DFT results

## rhombohedral NiFe3 (R-3m), transition: Curie
PBE linear response, mean field results
mean-field Curie temperature by linear response: 1540 K

## monoclinic TiHfN2Cl2 (P2/c)
r²SCAN results
electronic permittivity by r2SCAN: 5.76

## RuAsTe (P21/c)
r²SCAN results
bulk modulus: 131 GPa

## orthorhombic PtFe6LiN2 (Immm)
r²SCAN results
volume: 11 Å³/atom

## orthorhombic V2O3F (Pca2_1)
r2SCAN+U+rVV10 results
largest atomic moment: 1.41 μB
magnetisation: 0.54 T
lead of parallel spins over the best other order: 9 meV per magnetic atom

## monoclinic Hf3BN (P2_1/m)
r²SCAN results
formation energy: -1.2 eV/atom

## KMo2O6 (P4/m)
r2SCAN+U results
remark: the magnetic order is undecided
net magnetic moment: 0.0 μB/atom

## monoclinic Sn3Pb2Cs4 (P2_1)
r²SCAN results
volume: 49 Å³/atom